ZrGeO3 in R-3 by perturbation theory (r²SCAN) -> electronic permittivity, as AMSET was given it 4.6
CaWO4 in I41/a by perturbation theory (r²SCAN+U) -> electronic permittivity, as AMSET was given it 3.6
Cu2GaAlSe4 in I-4 by perturbation theory (r²SCAN) -> electronic permittivity, as AMSET was given it 8.1
CaAl2Sb2O7 in R-3, temperature: 900, bands: hse06, carriers: electrons, doping: 19 by perturbation theory (r²SCAN) -> electronic permittivity, as AMSET was given it 3.5
Cu2CdSiSe2S2 in Pmn2_1, temperature: 600, bands: hse06, carriers: holes, doping: 19 by perturbation theory (r²SCAN) -> electronic permittivity, as AMSET was given it 7.4
spinel cadmium thioindate by perturbation theory (r²SCAN) -> electronic permittivity, as AMSET was given it 6.3
MgZn2Te3 in Cc by perturbation theory (r²SCAN) -> electronic permittivity, as AMSET was given it 6.7
Na2AuSb in Cmcm by perturbation theory (r²SCAN) -> electronic permittivity, as AMSET was given it 13.1
BaSn3S4 in Pm by perturbation theory (r²SCAN) -> electronic permittivity, as AMSET was given it 9.7
hexagonal lanthanum oxysulphide by perturbation theory (r²SCAN) -> electronic permittivity, as AMSET was given it 4.9
ZnAl2GeN4 in Pmn2_1, temperature: 300, bands: hse06, carriers: electrons, doping: 19 by perturbation theory (r²SCAN) -> electronic permittivity, as AMSET was given it 4.8
Sc2GeTe4 in C2/m, temperature: 300, bands: hse06, carriers: holes, doping: 19 by perturbation theory (r²SCAN) -> electronic permittivity, as AMSET was given it 13.9
Li2SnSeS2 in Cmc2_1 by perturbation theory (r²SCAN) -> electronic permittivity, as AMSET was given it 4.7
HgZn3Se4 in Pmn2_1 by perturbation theory (r²SCAN) -> electronic permittivity, as AMSET was given it 7.2
BiSbTe3 in P2/m by perturbation theory (r²SCAN) -> electronic permittivity, as AMSET was given it 29.4
Be2C in Fm-3m by perturbation theory (r²SCAN) -> electronic permittivity, as AMSET was given it 6.6